Simulation summary

With HSE06 hybrid DFT, we obtain for the H_i–Al_Si pair in low quartz (silica) (charge +1, spin 1/2, about C1 symmetry, nucleus: O with 1 Si at 1.61 Å and 1 Al at 1.69 Å, 2.65 Å from the atom with the most spin) (remark: HSE06, which gave the structure, may spread the hole too far) a smallest-magnitude principal value of the ¹⁷O hyperfine tensor of 24.6 MHz, a ¹⁷O HFC principal value Aii (second largest in magnitude) of 25.4 MHz, a principal component of A(¹⁷O) with the largest absolute value of -95.8 MHz and an A_iso^core(¹⁷O) of 33.8 MHz.
Calculations on Co on Hf's site in monoclinic HfO2 (P21/c) (charge -2, spin 3/2, about C1 symmetry, nucleus: O with 2 Hf at 1.98 to 2.05 Å and 1 Co at 2.09 Å, 2.09 Å from the atom with the most spin) with HSE06 hybrid DFT yield a smallest-magnitude principal value of the ¹⁷O hyperfine tensor of -10.7 MHz, a ¹⁷O HFC principal value Aii (second largest in magnitude) of -10.8 MHz, a principal component of A(¹⁷O) with the largest absolute value of -17.8 MHz and an A_iso^core(¹⁷O) of 1.14 MHz.